First-principles data

scandium-doped wurtzite AlN (4.17% of cation sites), cell and ions relaxed to zero stress, single Al₄₆Sc₂N₄₈ SQS cell by DFT (LDA) (remark: the same calculation in r2SCAN+rVV10 missed its lab check) => ε∞ (E ⊥ c) 4.57, high-frequency dielectric constant parallel to the c axis 4.79
wurtzite AlN with Be on 12.5% of the cation sites and Sn on 12.5% of the cation sites, stress-free, one quasi-random Al36Be6Sn6N48 cell by r2SCAN+rVV10 (remark: this method missed its lab check) => ε∞ (E ⊥ c) 4.63, high-frequency dielectric constant parallel to the c axis 4.88
wurtzite GaN with Mg on 16.7% of the cation sites and Hf on 16.7% of the cation sites, stress-free, one quasi-random Ga32Mg8Hf8N48 cell by DFT (LDA) (remark: the same calculation in r2SCAN+rVV10 missed its lab check) => ε∞ (E ⊥ c) 5.97, high-frequency dielectric constant parallel to the c axis 6.19
wurtzite-type AlN with magnesium substituted on 16.7% and titanium on 16.7% of the cation sites, (0001) film, 0% epitaxial strain, one Al₃₂Mg₈Ti₈N₄₈ SQS supercell by DFT-PBEsol (remark: the same calculation in r2SCAN+rVV10 missed its lab check) => ε∞ (E ⊥ c) 5.41, high-frequency dielectric constant parallel to the c axis 5.80
lanthanum-doped wurtzite Al₀.₆₇Sc₀.₃₃N (8.33% of cation sites), cell and ions relaxed to zero stress, single Al₂₈Sc₁₆La₄N₄₈ SQS cell by DFT (r2SCAN) (remark: the same calculation in r2SCAN+rVV10 missed its lab check) => ε∞ (E ⊥ c) 5.43, high-frequency dielectric constant parallel to the c axis 5.55
yttrium-doped wurtzite Al₀.₈₃Sc₀.₁₇N (16.7% of cation sites), cell and ions relaxed to zero stress, single Al₃₂Sc₈Y₈N₄₈ SQS cell by DFT-PBEsol (remark: the same calculation in r2SCAN+rVV10 missed its lab check) => ε∞ (E ⊥ c) 5.55, high-frequency dielectric constant parallel to the c axis 5.74
lanthanum-doped wurtzite GaN (8.33% of cation sites), (0001) film, 0% epitaxial strain, one Ga₄₄La₄N₄₈ SQS supercell by DFT-PBEsol (remark: the same calculation in r2SCAN+rVV10 missed its lab check) => ε∞ (E ⊥ c) 6.36, high-frequency dielectric constant parallel to the c axis 6.51
wurtzite AlN with Zn on 2.08% of the cation sites and O on 2.08% of the anion sites, cell and ions relaxed to zero stress, single Al₄₇ZnN₄₇O SQS cell by DFT (r2SCAN) (remark: the same calculation in r2SCAN+rVV10 missed its lab check) => ε∞ (E ⊥ c) 4.17, high-frequency dielectric constant parallel to the c axis 4.37